Computed values

| compound | space group | system | theory | remark | result | experiment |
|---|---|---|---|---|---|---|
| BaCaCuGe | No. 160 | - | DFT-r2SCAN | - | theoretical bandgap 0.00 eV | - |
| InGa5P3As3 | P3m1 | - | vdW-DF3-opt1 | doubtful: the gap is so narrow that the bands may be crossed or inverted | theoretical smallest valence-to-conduction band gap at the same k-point 0.118 eV | - |
| MgZrZn | No. 129 | - | DFT-HSE06 | - | density of electronic states g(E) within roughly 0.2 eV on either side of the Fermi level 0.484 states/eV per atom | - |
| YPtGe | No. 186 | - | MACE-MPA-0 (machine-learned potential) | - | formation energy from the elements -1.11 eV/atom | - |
| Cs2NaIrCl6 | No. 225 | - | DFT-r2SCAN | - | lowest zone-center optical phonon frequency (negative if imaginary) 53.49 1/cm; average high-frequency dielectric constant 3.074; long-wavelength refractive index n∞ averaged over polarisation directions 1.753; double refraction (ne − no) 0.000 | - |
| Fe4Si3Ge | No. 229 | - | vdW-DF2 | - | bulk modulus 176 GPa | - |
| MgMoSe4 | No. 15 | -1.5% biaxial strain in the (010) plane | r2SCAN+rVV10 | - | lowest zone-center optical phonon frequency (negative if imaginary) -48.98 1/cm | - |
| Rb2KNaPt2C4 | No. 8 | - | DFT-HSE06 | doubtful | harmonic average of the effective mass of holes over crystal directions 0.523 m0 | - |
| Nb3AlC | Pm-3m | - | PBEsol+DMFT | - | largest long-lived d-shell local moment in the paramagnetic state 0.202 μB; instantaneous d-shell moment (maximum over sites) 1.732 μB; quasiparticle mass enhancement 1/Z 1.140 | - |
| geikielite (MgTiO3) | R-3 | - | HSE03 | - | theoretical smallest valence-to-conduction band gap at the same k-point 5.075 eV | band gap 3.7 eV (298 K) |
| CsMgI3 (cesium magnesium triiodide) | No. 194 | - | DFT-r2SCAN | - | mean atomic volume 42.0 Å^3/atom | - |
| Ir3In | No. 221 | - | DFT (LDA) | without LO-TO splitting | highest-frequency Γ mode without LO–TO splitting 218 1/cm | - |